formula & space group & system & method & result \\
\hline
trigonal In₃GaAl₂As₆ & P3m1, #156 & - & TASK & calculated lowest direct band-gap energy E_dir 1.021 eV \\
V2SiGe & P21 & - & r2SCAN & mean separation ⟨d⟩ between germanium and its 13 closest neighbors 2.748 Å; mean separation ⟨d⟩ between silicon and its 13 closest neighbors 2.738 Å \\
hexagonal TaNi₅ & P6̄2m, #189 & -4.5% uniaxial deformation along [0001], cell otherwise fixed & r2SCAN & calculated band gap 0.00 eV \\
GdGa3O6 & R3 & +1.2% uniaxial strain along [0001] & HSE06 & total magnetic moment per atom 0.70 μB/atom \\